First-principles data

Formula	Symmetry	System	Theory	Remark	γ_surf [J/m^2]
ThSb	Pm-3m	(110) surface, 13.5 Å film	HSE06	doubtful: it includes the strain energy of another functional's geometry	0.79